{"compound": "aqueous-phase Si–O bond-breaking reaction between H3PO4 and Si(OH)F2-OH", "system": "explicit solvation by 3 further H2O, 1 mol dm⁻³ etchant, by an associative mechanism", "method": "ωB97M-V/SMD//B3LYP-D4", "remark": "this method missed its lab check", "ΔG of the product complex vs. separated reactants (25 °C) [kJ/mol]": 18.3}
{"compound": "aqueous cleavage of the Ti-N bond of Ti(OH)3-NHTi(OH)3 (a cluster model of the oxidised surface of a nitride of Ti) by HO2⁻ (keeping its O-O bond)", "system": "1 M etchant, 3 more waters treated explicitly, bond from the metal to the incoming group forms first", "method": "ωB97M-V/SMD//B3LYP-D4", "remark": "this method missed its lab check; includes the metal's uptake of water; the metal may hold too few waters; forms with a further bridge, which can be much lower, were left out", "ΔG of the product complex vs. separated reactants (25 °C) [kJ/mol]": -129.4}
{"compound": "F⁻-facilitated Si–Si hydrolysis step in aqueous silicon etching (cluster model Si(SiH3)(OH)2-SiH3)", "system": "explicit solvation by 3 further H2O, 1 mol dm⁻³ etchant, by an associative mechanism", "method": "ωB97M-V/C-PCM//B3LYP-D4", "remark": "this method missed its lab check", "ΔG of the product complex vs. separated reactants (25 °C) [kJ/mol]": -109.1}
{"compound": "aqueous cleavage of the Si-N bond of Si(OSi(OH)3)(OH)2-NHSiH3 (a cluster model of nitride with silica on it) by HF2⁻", "system": "explicit solvation by 3 further H2O, 1 mol dm⁻³ etchant, by an associative mechanism", "method": "ωB97M-V/C-PCM//B3LYP-D4", "remark": "this method missed its lab check", "ΔG of the product complex vs. separated reactants (25 °C) [kJ/mol]": -44.8}
{"compound": "HF-mediated B–F bond scission of [B(OH)3-F]⁻ by water in aqueous medium", "system": "dissociative reaction path, 1 M etchant, 3 added explicit waters", "method": "DLPNO-CCSD(T)/CBS//B3LYP-D4 plus ωB97M-V/SMD solvation", "remark": "this method missed its lab check", "ΔG of the product complex vs. separated reactants (25 °C) [kJ/mol]": 33.1}
{"compound": "acid hydrolysis of the Si–O bond in Si(OH)3-OSn(OH)3 (tin silicate cluster model) with H3O⁺ in aqueous solution", "system": "explicit solvation by 3 further H2O, 1 mol dm⁻³ etchant, by an associative mechanism", "method": "ωB97M-V/C-PCM//B3LYP-D4", "remark": "this method missed its lab check; includes the metal's uptake of water; the metal may hold too few waters; forms with a further bridge, which can be much lower, were left out", "ΔG of the product complex vs. separated reactants (25 °C) [kJ/mol]": -26.3}
{"compound": "Ge–Ge scission by F⁻ in aqueous media (germanium modeled as the GeF3–GeH3 cluster)", "system": "explicit solvation by 3 further H2O, 1 mol dm⁻³ etchant, by an associative mechanism", "method": "ωB97M-V/SMD//B3LYP-D4", "remark": "this method missed its lab check", "ΔG of the product complex vs. separated reactants (25 °C) [kJ/mol]": -11.8}
{"compound": "the aqueous cleavage of the Ta-O bond of TaO(OH)2-OTaO(OH)2 (a cluster model of Ta2O5) by NH2OH (by its O)", "system": "3 further explicit waters, etchant at 1 mol/L, a path on which the metal first binds the new group", "method": "LC-ωPBE-D3(BJ)/SMD//B3LYP-D4", "remark": "this method missed its lab check; includes the metal's uptake of water; the metal may hold too few waters; forms with a further bridge, which can be much lower, were left out", "ΔG of the product complex vs. separated reactants (25 °C) [kJ/mol]": -33.3}
{"compound": "aqueous-phase scission of the silicon–nitrogen bond in Si(CH3)(NH2)2-NHSiH3 (a molecular model for SiCN) by the HF2⁻ ion", "system": "explicit solvation by 3 further H2O, 1 mol dm⁻³ etchant, by an associative mechanism", "method": "ωB97M-V/C-PCM//B3LYP-D4", "remark": "this method missed its lab check", "ΔG of the product complex vs. separated reactants (25 °C) [kJ/mol]": 2.4}
{"compound": "the aqueous cleavage of the Si-O bond of Si(OSiH3)2F-OSiH3 (a cluster model of SiO2) by water (helped by H2SO4)", "system": "3 further explicit waters, etchant at 1 mol/L, its parts already together, associative path", "method": "ωB97M-V/C-PCM//B3LYP-D4", "remark": "this method missed its lab check", "ΔG of the product complex vs. separated reactants (25 °C) [kJ/mol]": 47.0}
{"compound": "the aqueous cleavage of the Si-Si bond of Si(SiH3)(CH3)(OH)-SiH3 (a cluster model of silicon with carbon) by F⁻", "system": "3 further explicit waters, etchant at 1 mol/L, associative path", "method": "ωB97M-V/C-PCM//B3LYP-D4", "remark": "this method missed its lab check", "ΔG of the product complex vs. separated reactants (25 °C) [kJ/mol]": -68.8}
{"compound": "aqueous Sc-O scission with H2O2 as the etching species (no O-O cleavage, Sc(OH)2(H2O)-OSc(OH)2(H2O) cluster for Sc2O3)", "system": "1 M etchant, 3 more waters treated explicitly, bond from the metal to the incoming group forms first", "method": "ωB97M-V/SMD//B3LYP-D4", "remark": "this method missed its lab check; includes the metal's uptake of water; the metal may hold too few waters; forms with a further bridge, which can be much lower, were left out", "ΔG of the product complex vs. separated reactants (25 °C) [kJ/mol]": -47.7}
{"compound": "aqueous reaction SiF2NH(SiH2NH)2 (ring cluster model of silicon nitride) + HF2⁻ with Si–N cleavage at SiF2-NH", "system": "explicit solvation by 3 further H2O, 1 mol dm⁻³ etchant, by an associative mechanism", "method": "r2SCAN-D4/SMD//B3LYP-D4", "remark": "this method missed its lab check", "ΔG of the product complex vs. separated reactants (25 °C) [kJ/mol]": -79.5}
{"compound": "the aqueous cleavage of the Si-O bond of Si(OSiH3)(OH)2-OSiH3 (a cluster model of SiO2) by water (helped by H2SO4)", "system": "3 further explicit waters, etchant at 1 mol/L, its parts already together, associative path", "method": "LC-ωPBE-D3(BJ)/SMD//B3LYP-D4", "remark": "this method missed its lab check", "ΔG of the product complex vs. separated reactants (25 °C) [kJ/mol]": 39.1}
{"compound": "the aqueous cleavage of the Si-N bond of SiH(NH2)2-NHSiH3 (a cluster model of hydrogen-rich nitride or polysilazane) by OH⁻", "system": "3 further explicit waters, etchant at 1 mol/L, associative path", "method": "ωB97M-V/SMD//B3LYP-D4", "remark": "this method missed its lab check", "ΔG of the product complex vs. separated reactants (25 °C) [kJ/mol]": -26.1}
{"compound": "aqueous-phase scission of the silicon–germanium bond in Si(GeH3)2(OH)-GeH3 (a molecular model for SiGe) by the OH⁻ ion", "system": "explicit solvation by 3 further H2O, 1 mol dm⁻³ etchant, by an associative mechanism", "method": "LC-ωPBE-D3(BJ)/SMD//B3LYP-D4", "remark": "this method missed its lab check", "ΔG of the product complex vs. separated reactants (25 °C) [kJ/mol]": -70.9}
{"compound": "Si–Si bond-breaking reaction in H2O solution between the OH⁻ anion and an edge SiH2-Si unit of the H-saturated Si10 cage representing a silicon (100) facet", "system": "explicit solvation by 3 further H2O, 1 mol dm⁻³ etchant, by an associative mechanism", "method": "LC-ωPBE-D3(BJ)/SMD//B3LYP-D4", "remark": "this method missed its lab check", "ΔG of the product complex vs. separated reactants (25 °C) [kJ/mol]": -36.8}
{"compound": "the aqueous cleavage of the Si-Si bond of Si(SiH3)2(OH)-SiH3 (a cluster model of silicon) by F⁻", "system": "no further explicit waters, etchant at 1 mol/L, associative path", "method": "ωB97M-V/SMD//B3LYP-D4", "remark": "this method missed its lab check; with so few waters the separated reactants lie too high, so the etchant seems too reactive", "ΔG of the product complex vs. separated reactants (25 °C) [kJ/mol]": -112.9}
{"compound": "the aqueous cleavage of the Si-O bond of SiF3-OB(OH)3⁻ (a cluster model of borosilicate glass) by water", "system": "3 further explicit waters, in pure water, associative path", "method": "ωB97M-V/SMD//B3LYP-D4", "remark": "this method missed its lab check", "ΔG of the product complex vs. separated reactants (25 °C) [kJ/mol]": -1.2}
{"compound": "aqueous reaction Si(NH2)2(OH)-NH2 + OH⁻ (Si–N scission, SiN_x cluster model)", "system": "explicit solvation by 3 further H2O, 1 mol dm⁻³ etchant, by an associative mechanism", "method": "ωB97M-V/C-PCM//B3LYP-D4", "remark": "this method missed its lab check", "ΔG of the product complex vs. separated reactants (25 °C) [kJ/mol]": -40.4}
{"compound": "the aqueous cleavage of the Si-N bond of Si(OPO(OH)2)(OH)2-NHSiH3 (a cluster model of nitride in phosphoric acid) by F⁻", "system": "3 further explicit waters, etchant at 1 mol/L, associative path", "method": "LC-ωPBE-D3(BJ)/SMD//B3LYP-D4", "remark": "this method missed its lab check", "ΔG of the product complex vs. separated reactants (25 °C) [kJ/mol]": -61.4}
{"compound": "Si-N bond breaking by OH⁻ (aqueous, SiO_xN_y cluster model Si(OSiH3)2(NH2)-NHSiH3)", "system": "explicit solvation by 3 further H2O, 1 mol dm⁻³ etchant, by an associative mechanism", "method": "LC-ωPBE-D3(BJ)/SMD//B3LYP-D4", "remark": "this method missed its lab check", "ΔG of the product complex vs. separated reactants (25 °C) [kJ/mol]": -10.9}
{"compound": "the aqueous cleavage of the Si-O bond of Si(OH)3-OGe(OH)3 (a cluster model of SiGe's oxide) by HF", "system": "3 further explicit waters, etchant at 1 mol/L, associative path", "method": "ωB97M-V/C-PCM//B3LYP-D4", "remark": "this method missed its lab check", "ΔG of the product complex vs. separated reactants (25 °C) [kJ/mol]": 4.7}
{"compound": "reaction Si(OH)3-SiH2OH + HF2⁻ (Si-Si cleavage, aqueous, Si cluster model)", "system": "explicit solvation by 3 further H2O, 1 mol dm⁻³ etchant, by an associative mechanism", "method": "LC-ωPBE-D3(BJ)/SMD//B3LYP-D4", "remark": "this method missed its lab check", "ΔG of the product complex vs. separated reactants (25 °C) [kJ/mol]": -113.2}